Calculated properties

At the r2SCAN molecular dynamics level, one impact of a neutral 50 eV Ar atom on bare W(110) (incident along the normal, on a line that passes 0.87 Å from W at the top and 0.84 Å from W 2.1 Å below the top, slab at 0 K, depths below the host's highest atom, negative above it) (remark: one trajectory, not a mean) shows a ΔPE at 24 fs of 27.18 eV, a ΔPE at 30.2 fs of 13.83 eV, a ΔPE at 44.3 fs of 10.47 eV, a ΔPE at 56.2 fs of 10.69 eV, a ΔPE at 62 fs of 10.86 eV and a ΔPE at 73.5 fs of 12.29 eV.
At the r2SCAN molecular dynamics level, the recoil ejection of SiF2 from the surface of HF-modified H:Si0.5Ge0.5(100)-(2×1) (1.6 added HF/nm², originally one H per dimer atom) (kick along the outward normal to the group SiF2 as a whole, which has 1 Si-Si and 1 Si-Ge bonds to the surface and whose Si lies 1.45 Å below the highest atom, 1.22 nm² cell at 0 K, one trajectory after a recoil of 4.909 eV) shows a ΔPE at 14.8 fs of 0.83 eV, a ΔPE at 29.8 fs of 2.00 eV, a ΔPE at 52.3 fs of 3.35 eV, a ΔPE at 107.8 fs of 4.34 eV, a ΔPE at 236.8 fs of 3.91 eV and a ΔPE at 341.8 fs of 3.75 eV.
At the r2SCAN molecular dynamics level, the recoil ejection of SiH from the surface of hydrogen-terminated silicon (110) surface with one H on each topmost atom (kick 25° from the outward normal at a random open azimuth to the group SiH as a whole, which has 3 Si-Si bonds to the surface and whose Si lies 1.22 Å below the highest atom, 1.25 nm² cell at 0 K, one trajectory after a recoil of 11.61 eV) shows a ΔPE at 66.26 fs of 7.71 eV, a ΔPE at 81.82 fs of 8.11 eV and a ΔPE at 100.91 fs of 7.74 eV.
According to r2SCAN molecular dynamics, the recoil ejection of CuCl from the surface of initially adsorbate-free Cu(110) slab with Cl added at an areal density of 1.4 nm⁻² (kick along the outward normal to the group CuCl as a whole with ligands that it shared with its neighbours, which has 7 Cu-Cu and 1 Cl-Cu bonds to the surface and whose Cu lies 1.83 Å below the highest atom, 0.72 nm² cell at 0 K, one trajectory after a recoil of 4.452 eV) has a ΔPE at 273.79 fs of 4.06 eV.
At the r2SCAN molecular dynamics level, one impact of a neutral 35 eV Ar atom on bare Ru(0001) (incident along the normal, aimed at a point 0.1 Å from the middle of the widest gap between the top atoms, on a line that passes 1.46 Å from Ru at the top and 1.58 Å from Ru at the top, slab at 0 K, depths below the host's highest atom, negative above it) (remark: one trajectory, not a mean) shows a ΔPE at 1 fs of -0.03 eV, a ΔPE at 6 fs of 0.01 eV, a ΔPE at 11 fs of 0.35 eV, a ΔPE at 16.1 fs of 1.77 eV, a ΔPE at 21.3 fs of 6.63 eV and a ΔPE at 27.5 fs of 18.43 eV.
At the r2SCAN molecular dynamics level, the recoil ejection of NH from the surface of β-Si3N4(0001) with 6.0 F and 6.0 NH per nm² (kick along the outward normal to the group NH as a whole, which has 2 N-Si bonds to the surface and whose N lies 1.32 Å below the highest atom, 1.50 nm² cell at 0 K, one trajectory after a recoil of 12.06 eV) shows a ΔPE at 65.06 fs of 9.88 eV, a ΔPE at 84.9 fs of 9.02 eV and a ΔPE at 105.01 fs of 8.37 eV.
At the r2SCAN molecular dynamics level, the recoil ejection of S from the surface of monolayer of MoS2, with one top S in 16 missing (kick along the outward normal to the S atom, which has 3 S-Mo bonds to the surface and is outermost, 1.40 nm² cell at 0 K, one trajectory after a recoil of 6.603 eV) shows a ΔPE at 8.73 fs of 1.40 eV, a ΔPE at 19.5 fs of 3.55 eV, a ΔPE at 34.84 fs of 5.26 eV, a ΔPE at 54.41 fs of 5.73 eV and a ΔPE at 84.14 fs of 6.04 eV.
According to r2SCAN molecular dynamics, one impact of a neutral 5 eV Ar atom on graphite(0001) surface (incident at 45° from the normal, on a line that passes 2.00 Å from C at the top and 1.01 Å from C at the top, slab at 0 K, depths below the host's highest atom, negative above it) (remark: the total energy wasn't well conserved; one trajectory, not a mean) has a ΔPE at 1.3 fs of -0.03 eV, a ΔPE at 15.6 fs of 0.05 eV, a ΔPE at 28.6 fs of 0.42 eV, a ΔPE at 44.2 fs of 1.48 eV, a ΔPE at 52 fs of 1.91 eV and a ΔPE at 62.4 fs of 1.76 eV.
According to r2SCAN molecular dynamics, one impact of a neutral 6.8 eV Xe atom on clean (111)-oriented platinum surface (incident at 30° from the normal, on a line that passes 0.68 Å from Pt at the top and 1.95 Å from Pt at the top, slab at 0 K, depths below the host's highest atom, negative above it) (remark: one trajectory, not a mean) has a ΔPE at 1.3 fs of -0.07 eV, a ΔPE at 24 fs of -0.11 eV, a ΔPE at 44.4 fs of -0.06 eV, a ΔPE at 65 fs of 0.33 eV, a ΔPE at 87.3 fs of 2.69 eV and a ΔPE at 98 fs of 4.12 eV.
According to r2SCAN molecular dynamics, one impact of a neutral 25 eV Ar atom on chlorinated monoclinic HfO2(-111), with 2.3 terminal Cl and 6.9 bridging Cl per nm² (incident along the normal, on a line that passes 0.48 Å from Cl 1.1 Å above the top and 1.72 Å from Hf 0.6 Å below the top, slab at 0 K, depths below the host's highest atom, negative above it) (remark: one trajectory, not a mean) has a ΔPE at 50 fs of 7.50 eV, a ΔPE at 92.8 fs of 16.65 eV, a ΔPE at 175.4 fs of 12.82 eV, a ΔPE at 250.4 fs of 11.28 eV, a ΔPE at 303.7 fs of 9.50 eV and a ΔPE at 348.7 fs of 8.03 eV.
At the r2SCAN molecular dynamics level, the recoil ejection of Ge from the surface of clean Ge(100)-p(2×2) with buckled dimers (kick along the outward normal to the Ge atom, which has 4 Ge-Ge bonds to the surface and lies 1.62 Å below the highest atom, 1.28 nm² cell at 0 K, one trajectory after a recoil of 9.06 eV) shows a ΔPE at 10.46 fs of 0.85 eV, a ΔPE at 22.62 fs of 2.28 eV, a ΔPE at 36.17 fs of 2.65 eV, a ΔPE at 50.72 fs of 3.11 eV, a ΔPE at 66.25 fs of 3.89 eV and a ΔPE at 83.35 fs of 4.75 eV.
According to r2SCAN molecular dynamics, one impact of a neutral 15 eV Ar atom on rearranged form of amorphous SiO2 with F (incident along the normal, on a line that passes 0.56 Å from F 1.4 Å below the top and 0.92 Å from Si 2.3 Å below the top, slab at 0 K, depths below the host's highest atom, negative above it) (remark: the total energy wasn't well conserved; one trajectory, not a mean; a learned potential made the glass) has a ΔPE at 72.4 fs of 9.14 eV, a ΔPE at 98.1 fs of 7.24 eV, a ΔPE at 218.1 fs of 8.25 eV, a ΔPE at 344.1 fs of 4.80 eV, a ΔPE at 470.1 fs of 4.53 eV and a ΔPE at 596.1 fs of 3.08 eV.